Calculated properties

DFT-PBEsol gives Al$_6$PAs$_5$ in C2, no. 5 a heat of formation of -0.46 eV per atom.
DFT-PBEsol gives MgHfPt$_2$Bi$_2$ in I$\bar{4}$2d, no. 122 an average volume per atom of 22.4 Å3/atom.
DFT-PBEsol gives Ti$_4$CoAg in P4/mmm, no. 123 an elastic stiffness coefficient c$_{13}$ of 113.6 GPa, an elastic stiffness coefficient c$_{33}$ of 180.8 GPa, an elastic stiffness coefficient c$_{44}$ of 81.42 GPa, a highest spin moment of any atom of 0.454 Bohr magnetons, a ν$_{VRH}$ of 0.307 and a polycrystalline longitudinal elastic wave velocity v$_l$ of 5.850 km/s.
DFT-r2SCAN gives Ru substituting for Fe in LiLa2FeO6 in R-3 (1 in 4) (remark: not the ground state) an energy of substitution of 0.81 eV.
DFT-PBEsol gives a (110)-oriented surface of galena (PbS) in Fm$\bar{3}$m, no. 225 (thickness t = 8.3 Å) an ionization potential of 4.62 eV. When PbS (Fm-3m) is measured, the ionisation energy is 5 eV (photoemission threshold).
r2SCAN+SOC gives LuPb$_2$ (100) in I4/mmm, no. 139 (thickness t = 5.8 Å) a near-Fermi-level density of states (DOS, window half-width ≈ 0.2 eV) of 0.834 states/eV per atom.
HSEsol predicts that a neutral vacant silicon site (Vac$_{Si}$) (next to 2 Ge, 1 Si and 1 Sn) in Sn$_3$Ge$_4$Si$_5$ in P1, no. 1 (cell size N$_{atoms}$ = 24) has a near-Fermi-level density of states (DOS, window half-width ≈ 0.4 eV) of 0.157 states/eV per atom.
DFT-r2SCAN predicts that a zinc dopant on an aluminum site (Zn$_{Al}$) in La$_2$FeAlO$_6$ in C2/m, no. 12 (1 of 4 replaced) (remark: not the ground state) has an energy of substitution of 5.24 eV.